1. chalcopyrite CuInS2 [I-42d, tetragonal], gadolinium replacing indium (Gd_In), 1/8 substitution: r2SCANh theoretical widest gap near the Fermi level 1.199 eV, theoretical gap between filled and empty levels 1.199 eV, net spin moment of the cell 7 μB, largest spin moment on one atom 6.826 μB; vs experimental value: undoped CuInS2 (I-42d): band gap 1.57 eV
2. orthorhombic Ag2HgSiS4 [Pmn21, orthorhombic]: DFT-PBEsol volume 21.7 Å³ per atom
3. monoclinic Y2RhSn(100) slab [P21/m, monoclinic], film 17.4 angstroms in thickness: HISS work function 3.89 eV
4. tetragonal Cs2CuMnCl6 [I4/mmm, tetragonal]: DFT-r2SCAN formation energy -1.68 eV per atom
5. tetragonal LaRu2Ga2B [P4/mmm, tetragonal], neutral vacancy on the gallium sublattice (V_Ga), periodic cell with 24 atoms: r2SCAN+D3(BJ) density of states within about 0.4 eV of the Fermi level 0.424 states/eV per atom
6. tetragonal AgAl3(100) slab [P4/nmm, tetragonal], film 8.6 angstroms in thickness: TM (remark: doubtful: it includes the strain energy of another functional's geometry) surface energy 1.28 J/m²
7. YRuGa [P-6m2], neutral Ru vacancy, 36-atom cell, from the pure elements: SevenNet-l3i5 (machine-learned potential) formation energy 0.14 eV
8. triclinic NaSO4(001) slab [P-1, triclinic], film 17.3 angstroms in thickness: DFT-r2SCAN electron affinity 3.11 eV
9. monoclinic Co5Pd4Ni3 [Cm, monoclinic], neutral vacancy on the nickel sublattice (V_Ni) (site 1 of 3), periodic cell with 36 atoms: DFT-PBEsol density of states within about 0.4 eV of the Fermi level 1.150 states/eV per atom, spin polarisation near the Fermi level -67.37 %, net spin moment of the cell 36.69 μB, largest spin moment on one atom 1.930 μB
10. orthorhombic GdTe3 [Cmcm, orthorhombic], two-dimensional crystal, layer number N = 1: HSE06+D3(BJ) largest spin moment on one atom 7.096 μB
11. tetragonal Ti2RuPtBi2 [I-42d, tetragonal]: DFT-r2SCAN volume 20.7 Å³ per atom
12. cubic SrAuBi [F-43m, cubic], neutral vacancy on the strontium sublattice (V_Sr), periodic cell with 24 atoms: DFT-r2SCAN density of states within about 0.4 eV of the Fermi level 0.384 states/eV per atom